DFT results

| Crystal | Symmetry | Functional | Plasma frequency [eV] | Rms Fermi velocity [×10⁵ m/s] | Resistivity times mean free path [×10⁻¹⁶ Ω m²] | Spin polarisation of current [%] |
|---|---|---|---|---|---|---|
| ScNi4Bi | F-43m | r2SCAN | 2.33 | 1.67 | 17.2 | -27 |